1. GaZn2Y3 (P4/mmm, no. 123): DFT-HSE06 density of states within about 0.2 eV of the Fermi energy 0.576 states/eV per atom
2. Co3GaAl2 (P4/mmm): HSEsol density of states within about 0.2 eV of the Fermi energy 0.224 states/eV per atom, polycrystalline shear modulus in the Voigt-Reuss-Hill approximation 144.6 GPa, VRH-averaged elastic modulus E 355.4 GPa, second-order elastic constant C11 383.9 GPa, second-order elastic constant C12 135.0 GPa, second-order elastic constant C13 136.7 GPa